α-cristobalite SiO2(101) surface with 4.9 single silanol groups per nm², band of the antisymmetric C-H stretch of CH3 bonded to O (4 modes per cell) at the reacting site after the step O-Hf(OMe)3* → O-HfH(OMe)2* + H2C=O (earlier: Hf(OMe)4 monomer binds at O-H and loses OMe as MeOH), 1.6 nm² cell
functional: rev-vdW-DF2
remark: the product may have lower forms
mean length of the stretching bonds: 1.103 Å

(111)-oriented polar orthorhombic Hf0.5Zr0.5O2 (space group Pca2_1) between short-circuited (0001)-oriented ruthenium electrodes, 6 cation planes thick, ordered alloy, hcp Ru strained to fit the film, abrupt single-domain model, polarization counted from cubic fluorite, with Sr in place of all the outermost cations and 1 O removed for each outermost cation at its top interface, polarized toward the top interface
functional: TASK on r2SCAN+rVV10 geometries
remark: not checked against measurements; rough, as the potential in the film isn't linear
out-of-plane electric field in the film (negative if it opposes the polarization): 7.2 MV/cm

an extra Co atom in amorphous Al2SiO5, mean over cells' lowest sites
functional: DD-PBE0 on r2SCAN geometries
remark: not checked against measurements; a learned potential made the glass
transition level above valence band (+2/+1): 4.99 eV
transition level above valence band (+1/-1): 5.73 eV

S adsorbed on Pd(111), 1.7 S atoms/nm², most stable site
functional: rev-vdW-DF2
height of S above the clean surface's top atoms: 1.55 Å
distance from S to the nearest Pd: 2.24 Å
Bader charge of S: -0.11 e

w-Zn0.67Mg0.33O with 2.08% Zr and 2.08% compensating vacancies on the cation sublattice, stress-free, one quasi-random Zn30Mg16ZrO48 cell, lowest unconstrained path found for polarization reversal in 48 formula units
functional: r2SCAN
remark: not checked against measurements
switching barrier: 30.8 meV per formula unit

wet-chemical oxidation of the Si-Si bond in the silicon model cluster SiH3-SiH3 by aqueous HO2⁻, 2 further explicit waters, etchant at 1 mol/L, multistep oxidation
functional: PBE0-D3(BJ)/SMD//B3LYP-D4
remark: this method missed its lab check; the change with temperature is unreliable
log10 of the Eyring rate per bond in s⁻¹ (80 °C, 1 mol/L of etchant): 4.1

adsorbate-free Nb(110) surface, ordered monolayer of the carboxylic acid C13H26O2 (R-COOH → RCOO* + ½ H2, R = dodecyl), 5.21 molecules per nm², 2 per cell
functional: BEEF-vdW on rev-vdW-DF2 geometries
remark: this kind of calculation missed its lab check; such changes were mostly too negative; a carboxylate has bent over, and binds through its carbon too
change in work function on coating: -0.99 eV

monoclinic HfO2, complex formed by substitutional C on the O site and substitutional La on the Hf site (C_O–La_Hf), charge +2, spin 1/2, on the O site with 3 Hf at a mean 2.08 Å, about C1 symmetry, nucleus: O with 3 Hf at 2.05 to 2.21 Å and 1 La at 2.44 Å, 2.94 Å from the atom with the most spin
functional: HSE06
principal ¹⁷O hyperfine value (smallest in size): -4.94 MHz
principal ¹⁷O hyperfine value (middle in size): -5.06 MHz
principal ¹⁷O hyperfine value (largest in size): -14.7 MHz
core-polarization part of the isotropic ¹⁷O hyperfine coupling: 2.32 MHz